freestanding (010)-oriented monoclinic ZrO₂ (P21/c) thin film with a thickness of 6 cation layers, double-sided H₂O adsorption, 2 per side per 27 Å² cell; r²SCAN+rVV10 (remark: not checked against measurements; sensitive to the arrangement of H; the k-mesh can miss a band edge); χ (from bulk CBM, face with higher E_vac): 1.92 eV; depth of the bulk conduction band minimum below vacuum on the lower-vacuum-level side: 1.37 eV
interstitial O at the coincidence interface of Al-terminated θ-CuAl2(001) with Ti(0001), one solute atom per 1.08 nm², with Ti strained 0.1% and -3.6% to fit a 3:15 surface-cell match at 15° rotation; r2SCAN (remark: not checked against measurements; an idealized interface, with no sites tried inside the Ti; the partner has distorted; the host has moments that may be an artifact; the interface was relaxed in a higher electronic state); interstitial segregation energy from bulk CuAl₂ at the lowest-energy segregation site (negative if exothermic): -1.25 eV
gas-phase ion-pair formation e⁻ + Sn(iPr) → Sn⁻ + iPr⁺ + e⁻; PBE0-D3(BJ)//ωB97X-D3(BJ) (remark: not checked against measurements); thermodynamic threshold energy at 0 K: 7.92 eV
gas-phase reaction TiCl(OiPr)3 → TiCl(OiPr)2 + OiPr; CCSD(T)//PBE0-D3(BJ) (remark: not checked against measurements); bond dissociation enthalpy, ΔH_298: 419.3 kJ mol⁻¹
cubic gallium monoarsenide, vacancy–silicon defect pair (VAs–SiGa), total spin moment of 0 μB in the 0 charge state and 1 μB in the -1 charge state; HISS + one-dimensional multiphonon theory with HSE06 coupling (remark: the same atoms are lower as another defect; such values missed their lab check badly, and real capture can be far faster); direct multiphonon-emission cross section for conduction-band electron capture at 300 K, q = 0: 1.3e-15 cm²
silicon (space group Fd-3m) substitutionally doped with nitrogen to 7.7×10²⁰ atoms/cm³ (1.56 atomic percent), neutral dopants in a periodic supercell, lattice constants fixed at the undoped r2SCAN values, 3m site symmetry, without SOC; HSE06 on r²SCAN geometries (remark: not checked against measurements; another form is close in energy, and other methods may prefer it); doping-induced valence-band-edge shift ΔEv for the lowest split component (majority spin): -0.068 eV; spectral weight of the lowest majority-spin VBM-derived level: 61 %; change in energy with doping of the next-to-lowest level split from the top of the valence band, for majority spin: 0.102 eV; spectral weight of the second-lowest majority-spin level derived from the valence-band edge: 28 %
uncovered (110) face of molybdenum, adsorbed product of the step SiHMe3 → SiMe3* + H*, 0.89 nm⁻² coverage; r²SCAN on r²SCAN+rVV10 geometries (remark: the product may have lower forms); work function of the adsorbate-covered surface: 3.98 eV
low-quartz SiO₂(0001), initially bare with surface Si-O-Si linkages, after 3.5 O per square nanometer are each substituted with 2 Cl, reaction O(surface) + 2 HCl(g) → 2 Cl(surface) + H2O(g), A = 1.44 nm² per surface cell; r²SCAN+rVV10 (remark: not checked against measurements; a rebuilt layer, which a real surface needn't reach); mean reaction energy between zero coverage and this coverage: 0.10 eV; avg. reaction energy, initial coverage 2.8 nm⁻², final coverage as stated: -0.33 eV
Si0.5Ge0.5(100)-(2×1), with one H on each dimer atom, etch step (*GeH)(*Si)2SiH + H2O(g) → (*Si)2SiH(OH) + *GeH2 (H2O breaking the Si-Ge dimer bond), at the Si that starts bonded to H at 1.49, Si at 2.35, Si at 2.36 and Ge at 2.46 Å, whose 2.46 Å bond breaks, 1.22 nm² cell; HSE06-D3(BJ)//r²SCAN+rVV10 (remark: r2SCAN+rVV10 missed its lab check on barriers; one random arrangement of the alloy); activation barrier relative to the adsorbed reactants: 1.17 eV; ΔE‡ measured from the separated reactants: 0.99 eV; reverse barrier: 1.61 eV; overall activation energy (maximum energy increase from any state to any subsequent state): 1.17 eV
HexSH adsorbed on bare α-MoO3(010), coverage 0.77 per nm², intact; r²SCAN+rVV10 (remark: not checked against measurements; the gap nearly closes, so it's sensitive to the cell and method); adsorption energy, negative when adsorption is favourable: -0.56 eV
gas-phase dissociative ionization e⁻ + EtSH → CH3CHSH + H⁺ + 2 e⁻, parent molecule: ethanethiol; r²SCAN-D4//ωB97X-D3(BJ) (remark: not checked against measurements); thermodynamic threshold energy at 0 K: 17.32 eV
SiH₂ on an initially clean (111) surface of CoSi₂, topmost layers Si-Co-Si, molecular adsorption, coverage 0.91 nm⁻²; r²SCAN+rVV10 (remark: not checked against measurements); adsorption energy, negative when adsorption is favourable: -3.94 eV